Within GGA-PBEsol, a neutral lead-on-titanium antisite defect (site 1 of 2) in tetragonal CaO6PbTi2 (#99) (40-atom cell) is found to have an average outward breathing displacement of the defect's nearest neighbours of 0.132 angstrom and a largest displacement of a host atom of 0.169 angstrom.
Within PBE+D3(BJ), a neutral vacant molybdenum site in hexagonal ordered Mo0.5W0.5S2 (#187) (24-atom cell) is found to have an average outward breathing displacement of the defect's nearest neighbours of -0.016 angstrom and a largest displacement of a host atom of 0.029 angstrom.
A neutral tin-on-germanium antisite defect (site 5 of 6) in monoclinic Ge6Si5Sn (#8) (36-atom cell) was studied in GGA-PBEsol, where its average outward breathing displacement of the defect's nearest neighbours equals 0.124 angstrom and its largest displacement of a host atom equals 0.135 angstrom.
Within GGA-PBEsol, a neutral Sn vacancy in CdSnPAs (R3m) (28-atom cell) is found to have an average outward breathing displacement of the defect's nearest neighbours of -0.741 angstrom and a largest displacement of a host atom of 2.431 angstrom.
A neutral Ga vacancy in Mn2GaAl2Ge (P4mm) (24-atom cell) was studied in GGA-PBE, where its average outward breathing displacement of the defect's nearest neighbours equals -0.039 angstrom and its largest displacement of a host atom equals 0.117 angstrom.
Within GGA-PBEsol, a neutral germanium-on-tin antisite defect in trigonal CGeSiSn (#156) (36-atom cell) is found to have an average outward breathing displacement of the defect's nearest neighbours of -0.137 angstrom and a largest displacement of a host atom of 0.137 angstrom.
A neutral Ge-on-C antisite (next to 4 Si) in GeSiC2 (P3m1) (32-atom cell) was studied in GGA-PBEsol, where its average outward breathing displacement of the defect's nearest neighbours equals 0.235 angstrom and its largest displacement of a host atom equals 0.311 angstrom.
Within GGA-PBE, a neutral vacant silicon site in tetragonal AsSiTa (#129) (24-atom cell) is found to have an average outward breathing displacement of the defect's nearest neighbours of -0.024 angstrom and a largest displacement of a host atom of 0.087 angstrom.
A neutral vacant aluminum site (site 3 of 5) in rhombohedral ordered AlP0.8As0.2 (#160) (30-atom cell) was studied in GGA-PBE, where its average outward breathing displacement of the defect's nearest neighbours equals -0.085 angstrom and its largest displacement of a host atom equals 0.284 angstrom.
A neutral tin-on-germanium antisite defect (4-fold site) in monoclinic Ge4N8SiSn (#12) (28-atom cell) was studied in r²SCAN, where its average outward breathing displacement of the defect's nearest neighbours equals 0.107 angstrom and its largest displacement of a host atom equals 0.133 angstrom.
A neutral vacant hafnium site in orthorhombic HfSiTa (#62) (24-atom cell) was studied in GGA-PBEsol, where its average outward breathing displacement of the defect's nearest neighbours equals -0.027 angstrom and its largest displacement of a host atom equals 0.090 angstrom.
Within GGA-PBEsol, a neutral vacant nitrogen site (next to 1 In and 3 Y) in trigonal Al2InN6Y3 (#157) (36-atom cell) is found to have an average outward breathing displacement of the defect's nearest neighbours of -0.074 angstrom and a largest displacement of a host atom of 0.140 angstrom.
A neutral tin-on-hafnium antisite defect (8-fold site) in tetragonal Hf2O8SiSn (#119) (24-atom cell) was studied in GGA-PBE, where its average outward breathing displacement of the defect's nearest neighbours equals 0.018 angstrom and its largest displacement of a host atom equals 0.070 angstrom.
A neutral vacant gallium site (site 2 of 3) in trigonal ordered Al0.25Ga0.75N (#156) (32-atom cell) was studied in r²SCAN, where its average outward breathing displacement of the defect's nearest neighbours equals 0.186 angstrom and its largest displacement of a host atom equals 0.243 angstrom.
A neutral P vacancy (next to 2 In and 4 Y) in Y3InP4 (Pm-3m) (32-atom cell) was studied in r²SCAN, where its average outward breathing displacement of the defect's nearest neighbours equals 0.071 angstrom and its largest displacement of a host atom equals 0.116 angstrom.
Within LDA, a neutral vacant barium site in tetragonal Au2BaO4 (#88) (28-atom cell) is found to have an average outward breathing displacement of the defect's nearest neighbours of 0.061 angstrom and a largest displacement of a host atom of 0.144 angstrom.